[DFT-PBE] Pd3Ga [Pnma]: theoretical density = 10.62 g/cc, energy above the lowest-energy combination of other phases = 11 meV per atom, cohesion energy = 3.92 eV atom⁻¹, DOS at the Fermi level = 0.53 per eV per atom
[DFT (r2SCAN)] Fe7O12 [Im-3]: theoretical density = 4.94 g/cc, energy above the lowest-energy combination of other phases = 116 meV per atom, cohesion energy = 4.96 eV atom⁻¹
[r²SCAN+U] CoUO4 [Imma]: theoretical density = 8.12 g/cc, energy above the lowest-energy combination of other phases = -26 meV per atom
[DFT (r2SCAN)] CoSnBr5F [P21]: theoretical density = 4.22 g/cc, energy above the lowest-energy combination of other phases = 26 meV per atom, cohesion energy = 2.94 eV atom⁻¹
[DFT (r2SCAN)] Tc2Be3Zn [P63/mmc]: theoretical density = 7.57 g/cc, cohesion energy = 4.50 eV atom⁻¹, DOS at the Fermi level = 0.456 per eV per atom
[DFT (r2SCAN)] Ni3InH [Pm-3m]: theoretical density = 9.35 g/cc, energy above the lowest-energy combination of other phases = -49 meV per atom, cohesion energy = 3.88 eV atom⁻¹, DOS at the Fermi level = 0.19 per eV per atom
[DFT (r2SCAN)] Cu2S [C2], spin-restricted: theoretical density = 5.40 g/cc, cohesion energy = 3.75 eV atom⁻¹, DOS at the Fermi level = 0.01 per eV per atom; vs experiment: Cu2S (P21/c): density 5.76 g/cm³ (295.55 K, 99.8% pure); Cu2S (phase not stated): cohesive energy 3.55 eV per atom (heats of formation)
[r²SCAN+U] VMoF6 [R3]: theoretical density = 4.12 g/cc, energy above the lowest-energy combination of other phases = 62 meV per atom
[DFT (r2SCAN)] Lu2BiO2 [I4/mmm]: theoretical density = 10.33 g/cc, energy above the lowest-energy combination of other phases = -50 meV per atom, cohesion energy = 6.19 eV atom⁻¹, DOS at the Fermi level = 0.11 per eV per atom
[DFT (r2SCAN)] CuNiGa4S8 [P-4]: theoretical density = 3.86 g/cc, energy above the lowest-energy combination of other phases = 78 meV per atom, cohesion energy = 3.76 eV atom⁻¹
[DFT (r2SCAN)] natisite-type Li2TiSiO5: theoretical density = 3.11 g/cc, energy above the lowest-energy combination of other phases = -16 meV per atom, cohesion energy = 5.92 eV atom⁻¹
[DFT-PBE] MnS2 [P-4m2]: theoretical density = 2.73 g/cc, cohesion energy = 3.61 eV atom⁻¹, DOS at the Fermi level = 0.44 per eV per atom; vs experiment: MnS2 (hauerite, Pa-3): density 3.5 g/cm³ (specific gravity of natural mineral)
[DFT (r2SCAN)] Be4MoO3N2 [P3m1]: theoretical density = 4.48 g/cc, cohesion energy = 6.01 eV atom⁻¹
[r²SCAN+U] V2O3F4 [Ima2]: theoretical density = 3.07 g/cc, energy above the lowest-energy combination of other phases = 6 meV per atom
[r²SCAN+rVV10] NbOCl2 [C2]: theoretical density = 3.71 g/cc, energy above the lowest-energy combination of other phases = -37 meV per atom, cohesion energy = 5.19 eV atom⁻¹
[r²SCAN+rVV10] KSr(OH)Se·4H2O [P4mm]: theoretical density = 2.78 g/cc, energy above the lowest-energy combination of other phases = 15 meV per atom, cohesion energy = 3.71 eV atom⁻¹
[r²SCAN+rVV10] Ba2Ag2BeS4 [Fddd]: theoretical density = 5.06 g/cc, energy above the lowest-energy combination of other phases = 70 meV per atom, cohesion energy = 4.34 eV atom⁻¹
[DFT-PBE] Rh2Cu [P-3m1]: theoretical density = 11.03 g/cc, energy above the lowest-energy combination of other phases = 46 meV per atom, cohesion energy = 4.95 eV atom⁻¹, DOS at the Fermi level = 1.09 per eV per atom
[r²SCAN+rVV10] CaPb(CO3)2 [R-3]: theoretical density = 4.61 g/cc, energy above the lowest-energy combination of other phases = 19 meV per atom, cohesion energy = 5.77 eV atom⁻¹
[r²SCAN+U+rVV10] MoBr2F [Cmcm]: theoretical density = 4.44 g/cc, energy above the lowest-energy combination of other phases = 101 meV per atom
[DFT (r2SCAN)] SnTa3S6 [P63/mcm]: theoretical density = 6.70 g/cc, energy above the lowest-energy combination of other phases = -39 meV per atom, cohesion energy = 5.62 eV atom⁻¹, DOS at the Fermi level = 0.25 per eV per atom
[DFT-PBE] Cd2P3Cl [C2/c]: theoretical density = 4.20 g/cc, energy above the lowest-energy combination of other phases = 9 meV per atom, cohesion energy = 2.62 eV atom⁻¹
[DFT (r2SCAN)] RbNa2BN2 [I4/mmm]: theoretical density = 3.00 g/cc, energy above the lowest-energy combination of other phases = -48 meV per atom, cohesion energy = 3.76 eV atom⁻¹
[r²SCAN+rVV10] Zr2IBr3 [Pm]: theoretical density = 5.61 g/cc, energy above the lowest-energy combination of other phases = 36 meV per atom, cohesion energy = 4.34 eV atom⁻¹
[DFT (r2SCAN)] BaMgSi [P4/nmm]: theoretical density = 3.71 g/cc, energy above the lowest-energy combination of other phases = -98 meV per atom, cohesion energy = 3.28 eV atom⁻¹, DOS at the Fermi level = 0.08 per eV per atom; vs experiment: density 3.81 g/cm³ (anti-PbFCl type, directly measured density)
[r²SCAN+U] Cs3CoO4 [I-42m]: theoretical density = 4.63 g/cc
[r²SCAN+U] K2Fe3O2F7 [C2]: theoretical density = 3.67 g/cc, energy above the lowest-energy combination of other phases = 63 meV per atom
[DFT (r2SCAN)] BeSiO3 [Ibca]: theoretical density = 2.64 g/cc, cohesion energy = 6.37 eV atom⁻¹
[r²SCAN+rVV10] Cs2Sb [I4/m]: theoretical density = 4.06 g/cc, energy above the lowest-energy combination of other phases = 92 meV per atom, cohesion energy = 1.98 eV atom⁻¹
[DFT (r2SCAN)] BaIr2B2 [I4/mmm]: theoretical density = 10.15 g/cc, energy above the lowest-energy combination of other phases = -46 meV per atom, cohesion energy = 6.34 eV atom⁻¹, DOS at the Fermi level = 0.23 per eV per atom
[DFT (r2SCAN)] TiAuGa [P63/mmc]: theoretical density = 10.60 g/cc, energy above the lowest-energy combination of other phases = 3 meV per atom, cohesion energy = 4.13 eV atom⁻¹, DOS at the Fermi level = 0.55 per eV per atom
[DFT (r2SCAN)] K2PtBi [Cmcm]: theoretical density = 6.20 g/cc, cohesion energy = 2.78 eV atom⁻¹, DOS at the Fermi level = 0.57 per eV per atom